PET-MAD-S 1.6 (machine-learned potential) predicts that a neutral N vacancy (site 2 of 3) in Zr6CN5 [P-3m1] (36-atom cell, from the pure elements) has a formation energy E_f of 3.01 eV.